Calculated properties

With SevenNet-l3i5 (machine-learned potential), we obtain for WSi3O8 [Immm, No. 71] (remark: without LO-TO splitting) a highest-frequency Γ mode without LO–TO splitting of 942 cm⁻¹.

With PBEsol, we obtain for WPd3 [I4/mmm, No. 139] (-1% uniaxial strain along [110]) (remark: without LO-TO splitting) a highest-frequency Γ mode without LO–TO splitting of 242 cm⁻¹.

With PET-OMat-S (machine-learned potential), we obtain for Ru3CN2 [Amm2, No. 38] (on the lattice of Ta3CN2) (remark: without LO-TO splitting) a highest-frequency Γ mode without LO–TO splitting of 636 cm⁻¹.

Calculations on HfSnPtSe6 [R3, No. 146] (+2.4% biaxial strain in the (0001) plane) with rVV10 (remark: without LO-TO splitting) yield a highest-frequency Γ mode without LO–TO splitting of 197 cm⁻¹.